DFT results

rhombohedral PbCdSeTe(11-20) in #160, film thickness 6.5 Å
functional: hybrid DFT (HSE06)
conduction band minimum below the vacuum level: 3.13 eV

pyrite-type zinc diselenide(110) in #205, film thickness 4.5 Å
functional: WC
conduction band minimum below the vacuum level: 4.22 eV

sinoite (disilicon dinitride oxide), (010)-oriented surface, film thickness 11.1 Å
functional: DFT (PBEsol)
conduction band minimum below the vacuum level: 3.64 eV

arsenic(III) selenide, free-standing 2D crystal
functional: HSE06@PBE
conduction band minimum below the vacuum level: 3.46 eV

tetragonal KH2N(100) in #138, film thickness 12.4 Å
functional: PBEsol+D3
conduction band minimum below the vacuum level: 1.14 eV

rhombohedral Bi2Te2S in #166, free-standing 2D crystal, 1-layer slab
functional: PBE0@PBE
conduction band minimum below the vacuum level: 3.99 eV

orthorhombic hafnium tin sulfide (HfSnS4) in #74, (110)-oriented surface, film thickness 7.8 Å
functional: DFT (PBE)
conduction band minimum below the vacuum level: 5.36 eV

tetragonal hafnium zirconate(110) in #88, film thickness 5.4 Å
functional: HSE06@PBE
conduction band minimum below the vacuum level: 1.68 eV

monoclinic Bi3SbTe6 in #8, free-standing 2D crystal, 1-layer slab
functional: HSE06@PBE
conduction band minimum below the vacuum level: 4.10 eV

rhombohedral cadmium zinc oxide (CdZnO2) in #160, (11-20)-oriented surface, film thickness 6.7 Å
functional: DFT (PBEsol)
conduction band minimum below the vacuum level: 4.90 eV

wurtzite carborundum(10-10), 10.7-Å-thick slab passivated with hydrogen
functional: HSE06@PBE
conduction band minimum below the vacuum level: 1.79 eV

α-bismuth trioxide(100), film thickness 10.8 Å
functional: DFT (r2SCAN)
conduction band minimum below the vacuum level: 1.83 eV

CuPt-type InGaP2(11-20), film thickness 8.0 Å
functional: AM05
conduction band minimum below the vacuum level: 3.94 eV

orthorhombic calcium dichloride(010) in #58, film thickness 9.6 Å
functional: DFT (PBE)
conduction band minimum below the vacuum level: 2.52 eV

rhombohedral GeBi2Te4 in #166, free-standing 2D crystal, N = 2 layers
functional: DFT (PBEsol)
conduction band minimum below the vacuum level: 4.41 eV

β-trigermanium tetranitride(0001) in #176, film thickness 6.2 Å
functional: DFT (PBEsol)
conduction band minimum below the vacuum level: 5.04 eV

α-tin(II) oxide in #129, free-standing 2D crystal, N = 3 layers
functional: optB88-vdW
conduction band minimum below the vacuum level: 3.51 eV
experiment: SnO (P4/nmm): electron affinity 3.8 eV (printed film about 4 nm thick, UPS)

tetragonal lithium barium nitride (Li4BaN2) in #141, (110)-oriented surface, film thickness 4.1 Å
functional: DFT (PBE)
conduction band minimum below the vacuum level: 2.04 eV

In2GaP2As in Imm2, (100) surface, 8.2 Å film
functional: PBE0@PBE
conduction band minimum below the vacuum level: 3.33 eV

Sb2STe2, neutral Sb vacancy (VSb) (6-fold site) in a sheet, supercell size: 35 atoms
functional: HSEsol
remark: doubtful: the k-mesh, or the interpolation on it, may be too coarse
conduction band minimum below the vacuum level: 5.85 eV

rhombohedral barium mercury oxide (BaHgO2) in #166, (11-20)-oriented surface, film thickness 4.2 Å
functional: HSE06@PBE
conduction band minimum below the vacuum level: 1.68 eV

rhombohedral lithium indium disulfide(11-20) in #160, film thickness 5.6 Å
functional: DFT (PBEsol)
conduction band minimum below the vacuum level: 3.72 eV

orthorhombic GeSiO4(110) in #20, film thickness 5.0 Å
functional: PBE0@PBE
conduction band minimum below the vacuum level: 3.07 eV

diamond-cubic Ge in Fd-3m, (111) surface, 10.0 Å film, hydrogen-capped
functional: DFT (PBEsol)
conduction band minimum below the vacuum level: 4.20 eV

CuPt-ordered In2SbAs in R3m, (11-20) surface, 6.7 Å film
functional: DFT (PBEsol)
conduction band minimum below the vacuum level: 4.54 eV

indium gallium oxide (InGaO3), (100)-oriented film, ≈13-Å-thick layer with the outermost In substituted by Gd, indices in the ordered crystal's lattice basis
functional: DFT (PBEsol)
conduction band minimum below the vacuum level: 4.25 eV

zirconium oxide, (100)-oriented film, thickness ~9 Å, Hf replacing the outermost Zr atoms
functional: DFT (PBEsol)
conduction band minimum below the vacuum level: 2.01 eV

orthorhombic indium(II) sulfide(001) in #58, film thickness 7.9 Å
functional: HSE06@PBE
conduction band minimum below the vacuum level: 3.99 eV

ScGaAlN3 in P3m1, (11-20) surface, 4.8 Å film
functional: DFT (PBEsol)
conduction band minimum below the vacuum level: 3.12 eV

alpha-quartz germanium oxide(0001) in #154, film thickness 9.5 Å
functional: DFT (r2SCAN)
conduction band minimum below the vacuum level: 4.42 eV

rhombohedral lithium yttrium sulfide (LiYS2) in #166, (11-20)-oriented surface, film thickness 5.8 Å
functional: HSE06@PBE
conduction band minimum below the vacuum level: 2.63 eV

orthorhombic silver(I) sulfate(001), film thickness 6.1 Å
functional: LAK
conduction band minimum below the vacuum level: 4.74 eV